First-principles data

Task: estimate the scalar-relativistic ωB97M-V result for the Ru + Bi system (two neutral atoms in free space) (lowest electronic state found, relative to the separate atoms) (remark: not checked against measurements).
Answer: energy relative to the separated atoms at R = 0.9 Å 489.5 eV, energy relative to the separated atoms at R = 1 Å 312.1 eV and energy relative to the separated atoms at R = 1.1 Å 203.2 eV

Q: What does optB88-vdW//r²SCAN+rVV10 give for the reaction Mo(MeCp)(CO)2(NO) → Mo(MeCp)(CO)(NO)* + CO* (Mo(MeCp)(CO)2(NO) = dicarbonyl(methylcyclopentadienyl)(nitrosyl)molybdenum) on bare tungsten(110) (1.13 nm² cell) (remark: r2SCAN+rVV10 missed its lab check on barriers)?
A: The energy of the transition state with respect to the separated reactants is -5.57 eV.

Task: estimate the ωB97M-V/SMD//B3LYP-D4 with no outer waters result for the aqueous-phase ligand exchange [Cu(H2O)4]⁺ + C6H4NO2⁻ → [Cu(C6H4NO2)(H2O)] + 3 H2O (ligand, in any protonation state: picolinate) (remark: this method missed its lab check; the method's mean absolute error on like measurements is 8.1 log units; a structure keeps a stray imaginary mode).
Answer: log10 K_assoc at T = 25 °C 11.2 and standard reaction free energy ΔG° at 25 °C -64.1 kJ mol⁻¹

Task: estimate the a collision-limit estimate on PBE0-D3(BJ) result for the gas-phase reaction Si(OH)(OMe)3 → Si(OH)(OMe)2 + OMe (remark: not checked against measurements).
Answer: upper limit of log10 k∞ (k∞ in s⁻¹) at 200 °C -34.1, upper limit of log10 k∞ (k∞ in s⁻¹) at 300 °C -24.7 and upper limit of log10 k∞ (k∞ in s⁻¹) at 400 °C -18.2

Task: estimate the r²SCAN on r²SCAN+rVV10 geometries result for 2H-WS2:Ta (P63/mmc, [Ta] = 7.7×10²⁰ cm⁻³, 4.17% of W sites) (bulk layered crystal, periodic array of neutral dopants, at the undoped r2SCAN+rVV10 lattice, no spin-orbit coupling) (remark: the same calculation in HSE06 missed its lab check).
Answer: theoretical dopant-induced band-gap change ΔEg between host-derived band edges -0.045 eV

Q: What does PBE0-D3(BJ)/SMD//B3LYP-D4 give for the aqueous cleavage of the In-P bond of In(OH)2(H2O)-PH2 (a cluster model of InP) by acid hydrolysis with H3O⁺ (3 further explicit waters, etchant at 1 mol/L, hydrolysis) (remark: this method missed its lab check; the metal has fewer neighbors than in many solids, so may react far more easily than its film; the metal may hold too few waters; ωB97M-V's barriers on metals are below measured ones)?
A: The maximum Gibbs energy rise from the reactants or any minimum to a later transition state at 25 °C is 80.2 kJ mol⁻¹ and the log10 of the per-bond transition state theory rate in s⁻¹ at 25 °C in 1 M etchant is -1.3.

Task: estimate the r²SCAN+rVV10 on rescaled rev-vdW-DF2 geometries result for substitutional Ru at the W site 3.1 Å below the Si-terminated (112) surface of tetragonal WSi2 (remark: the same calculation in rev-vdW-DF2 missed its lab check on pure metals).
Answer: substitution energy of Ru for W relative to bulk Ru and bulk W -0.58 eV and impurity segregation energy, E(this site) − E(same site type 5.1 Å deep) -0.18 eV

Task: estimate the PBEsol ΔSCF on r²SCAN+rVV10 geometries result for a surface N atom (bonded to H and 3 Al; level with the adsorbate-free surface's top heavy atom) beside reacted H2 (split into H (on N) and H (on Al)) on bare (10-10) face of AlN (coverage 1.08 per nm²) (remark: its lab check passed, but had no case like this; other products may be lower).
Answer: N 1s core-level binding energy (CLBE, from the surface's pre-adsorption vacuum level, aligned to one measured peak) 402.83 eV and N 1s chemical shift referenced to the substrate's own N 1s line 1.47 eV